Computed values

r2SCAN meta-GGA run on Al2Au4Mg3 (C2/m) finished: Au-5d N(EF) per eV per Au atom = 0.057, Al-3p N(EF) per eV per Al atom = 0.40
r2SCAN meta-GGA run on YPd2Si2 (I4/mmm) finished: Y-4d N(EF) per eV per Y atom = 0.59, Pd-4d N(EF) per eV per Pd atom = 0.31, Si-3p N(EF) per eV per Si atom = 0.32
r2SCAN meta-GGA run on AsNiSb (Pmn21) finished: Ni-3d N(EF) per eV per Ni atom = 0.47, Sb-5s N(EF) per eV per Sb atom = 0.078, Sb-5p N(EF) per eV per Sb atom = 0.30, As-4s N(EF) per eV per As atom = 0.056, As-4p N(EF) per eV per As atom = 0.34
r2SCAN meta-GGA run on AgAu2In (I-4m2) finished: Au-5d N(EF) per eV per Au atom = 0.068, Ag-4d N(EF) per eV per Ag atom = 0.049, In-5s N(EF) per eV per In atom = 0.13, In-5p N(EF) per eV per In atom = 0.40
r2SCAN meta-GGA run on HfSSb (C2/m) finished: Hf-5d N(EF) per eV per Hf atom = 0.41, Sb-5s N(EF) per eV per Sb atom = 0.044, Sb-5p N(EF) per eV per Sb atom = 0.31, S-3p N(EF) per eV per S atom = 0.079
r2SCAN meta-GGA run on Co6Ga5Mg (Immm) finished: Co-3d N(EF) per eV per Co atom = 0.37, Ga-4s N(EF) per eV per Ga atom = 0.008, Ga-4p N(EF) per eV per Ga atom = 0.092
r2SCAN meta-GGA run on Ga3La5 (P4/ncc) finished: La-5d N(EF) per eV per La atom = 0.83, La-4f N(EF) per eV per La atom = 0.082, Ga-4s N(EF) per eV per Ga atom = 0.023, Ga-4p N(EF) per eV per Ga atom = 0.39
r2SCAN meta-GGA run on AlGa4Mg (C2/m) finished: Ga-4s N(EF) per eV per Ga atom = 0.080, Ga-4p N(EF) per eV per Ga atom = 0.32, Al-3p N(EF) per eV per Al atom = 0.22
r2SCAN meta-GGA run on Mg9Pd2Y (I41/amd) finished: Y-4d N(EF) per eV per Y atom = 2.25, Pd-4d N(EF) per eV per Pd atom = 0.17
r2SCAN meta-GGA run on MgNi6Y12 (Im-3) finished: Y-4d N(EF) per eV per Y atom = 1.27, Ni-3d N(EF) per eV per Ni atom = 0.50
r²SCAN+rVV10 run on Ag6RhBr12 (R-3) finished: Ag-4d N(EF) per eV per Ag atom = 0.41, Rh-4d N(EF) per eV per Rh atom = 0.41, Br-4p N(EF) per eV per Br atom = 0.46
r2SCAN meta-GGA run on CCoTi3 (Cmcm) finished: Ti-3d N(EF) per eV per Ti atom = 0.72, Co-3d N(EF) per eV per Co atom = 0.43, C-2p N(EF) per eV per C atom = 0.092
r2SCAN meta-GGA run on BCoPt (Fdd2) finished: Co-3d N(EF) per eV per Co atom = 0.91, Pt-5d N(EF) per eV per Pt atom = 0.35, B-2p N(EF) per eV per B atom = 0.14
r2SCAN meta-GGA run on ZrNbNiSi2 (C2/m) finished: Zr-4d N(EF) per eV per Zr atom = 0.66, Nb-4d N(EF) per eV per Nb atom = 0.86, Ni-3d N(EF) per eV per Ni atom = 0.51, Si-3p N(EF) per eV per Si atom = 0.12
r2SCAN meta-GGA run on AlCo2Mg (P4/mmm) finished: Co-3d N(EF) per eV per Co atom = 0.64, Al-3p N(EF) per eV per Al atom = 0.22
r2SCAN meta-GGA run on AuSbY (P63/mmc) finished: Y-4d N(EF) per eV per Y atom = 0.070, Au-5d N(EF) per eV per Au atom = 0.005, Sb-5s N(EF) per eV per Sb atom = 0.008, Sb-5p N(EF) per eV per Sb atom = 0.014
r2SCAN meta-GGA run on In3MgSc12 (P4/mmm) finished: Sc-3d N(EF) per eV per Sc atom = 0.83, In-5s N(EF) per eV per In atom = 0.005, In-5p N(EF) per eV per In atom = 0.16
r2SCAN meta-GGA run on AlV2Zn (P4/mmm) finished: V-3d N(EF) per eV per V atom = 0.48, Zn-3d N(EF) per eV per Zn atom = 0.008, Al-3p N(EF) per eV per Al atom = 0.13
r2SCAN meta-GGA run on Mg5Si3 (I4/mcm) finished: Si-3p N(EF) per eV per Si atom = 0.48
r2SCAN meta-GGA run on AgIn3Sn4Sr2 (P-4m2) finished: Sr-4d N(EF) per eV per Sr atom = 0.17, Ag-4d N(EF) per eV per Ag atom = 0.034, In-5s N(EF) per eV per In atom = 0.091, In-5p N(EF) per eV per In atom = 0.16, Sn-5s N(EF) per eV per Sn atom = 0.061, Sn-5p N(EF) per eV per Sn atom = 0.29
r2SCAN meta-GGA run on Au8MgPd2 (Immm) finished: Pd-4d N(EF) per eV per Pd atom = 0.35, Au-5d N(EF) per eV per Au atom = 0.095
r2SCAN meta-GGA run on Ti3Mn2Al (P4/mmm) finished: Ti-3d N(EF) per eV per Ti atom = 0.41, Mn-3d N(EF) per eV per Mn atom = 0.42, Al-3p N(EF) per eV per Al atom = 0.18
r²SCAN+rVV10 run on Co2SbTe2 (P63/mmc) finished: Co-3d N(EF) per eV per Co atom = 0.73, Sb-5s N(EF) per eV per Sb atom = 0.018, Sb-5p N(EF) per eV per Sb atom = 0.20, Te-5s N(EF) per eV per Te atom = 0.022, Te-5p N(EF) per eV per Te atom = 0.34
r2SCAN meta-GGA run on CoFe2Rh8 (C2/m) finished: Fe-3d N(EF) per eV per Fe atom = 0.63, Co-3d N(EF) per eV per Co atom = 1.09, Rh-4d N(EF) per eV per Rh atom = 0.96